Computed values

rock-salt lead telluride by r²SCAN+rVV10 → total magnetic moment per atom 0.00 μ_B/atom
trigonal SbTe [P-3m1] by optB86b-vdW → total magnetic moment per atom 0.00 μ_B/atom
trigonal Rb3B3C12N3H2 [P321] by r2SCAN → total magnetic moment per atom 0.00 μ_B/atom
cubic SnAl3Cu9 [P-43m] by r2SCAN → total magnetic moment per atom 0.00 μ_B/atom
VO2 [I4/m] by r²SCAN+U → total magnetic moment per atom 0.00 μ_B/atom
rhombohedral SiS2F12 [R-3m] by HSE06+D3 → total magnetic moment per atom 0.00 μ_B/atom
monoclinic silica (SiO2) [P2_1] by r2SCAN → total magnetic moment per atom 0.00 μ_B/atom
SnBi2Sb2 [P3m1] by r²SCAN+rVV10 → total magnetic moment per atom 0.00 μ_B/atom
InAl2BiSb2 [Imm2] by r²SCAN+rVV10 → total magnetic moment per atom 0.00 μ_B/atom
Mo5Ru3Al2 [P4/mmm] by r2SCAN → total magnetic moment per atom 0.00 μ_B/atom
Ba2SrC4N2 [P21/c] by r2SCAN → total magnetic moment per atom 0.00 μ_B/atom
Ag2MgSiTe4 [I-42m] by r2SCAN → total magnetic moment per atom 0.00 μ_B/atom
rhombohedral BiTbO3 [R3c] by HSE06 (remark: 4f moments left out) → total magnetic moment per atom 0.00 μ_B/atom
tetragonal Al3Tc3Hf2Sc4 [P4/mmm] by r2SCAN → total magnetic moment per atom 0.00 μ_B/atom
monoclinic AlHgCaNaS4 [Pc] by PBEsol → total magnetic moment per atom 0.00 μ_B/atom
tetragonal AgNaI2 [P4/mmm] by r²SCAN+rVV10 → total magnetic moment per atom 0.00 μ_B/atom